DFT results

* SiO2 on the {0001} faces of 4H-SiC, C vacancy with 3 N in place of 3 Si beside it (charge -3; 3.8 Å into the 4H-SiC from the interface at the Si face (0001) of 4H-SiC; nearest its centre are N at 0.9 Å, C at 2.0 Å and Si at 2.0 Å) in a stack: PBEsol on HSE06 geometries (remark: atoms' shifts narrowly missed their lab check; one small model of the interface; includes a wider rearrangement of the stack; atoms move off their sites) defect-induced initial-state C 1s core-level shift for one atom 5.1 Å from the defect center -0.78 eV, defect-induced initial-state C 1s core-level shift for one atom 5.9 Å from the defect center -0.83 eV